Simulation summary

silver adatom on rhodium (111) | r²SCAN+rVV10 (remark: this method missed its lab check on barriers; the slab's magnetism may be an artefact) | hopping barrier along the easiest diffusion direction: 0.086 eV
sphalerite TeZn, point defect Si_Te, defect charge of -2 | r2SCAN | Si displacement from the ideal lattice site: 0.00 angstrom